Calculated properties

crystal; case; method; remark; log10 of the uptake rate on Ru(0001) over that on AlN (150 °C); log10 of the uptake rate on Ru(0001) over that on AlN (250 °C); log10 of the uptake rate on Ru(0001) over that on AlN (350 °C)
clean Ru(0001) versus NH2/NH3-terminated AlN(0001) (3:1 ratio, all topmost Al atoms capped); "initial uptake of tricarbonyl(trimethylenemethane)ruthenium after the inhibitor trimethoxy(propyl)silane (100 Pa; a layer with a one-molecule gap in each cell wherever it stays), precursor partial pressure 10 Pa"; transition-state theory on r2SCAN+rVV10 (no better than guessing on published processes); "this method missed its lab check on sticking probabilities; first steps on ideal surfaces, not a film's selectivity; this approach missed its lab check on selectivity; uptake on AlN may be too low; uptake on Ru(0001) may be too high"; 19.8; 16.8; 14.6